{"compound": "Ba", "space_group": "Im-3m", "lab value": "shear modulus 4.8 GPa (bcc (A2), 298 K), Young's modulus 13 GPa (bcc)", "method": "r2SCAN", "modulus of elasticity in shear [GPa]": 6, "modulus of elasticity [GPa]": 15}
{"compound": "hexagonal LiCl (20-21)", "space_group": "#186", "method": "r2SCAN+rVV10", "surface energy γ [J/m^2]": 0.4}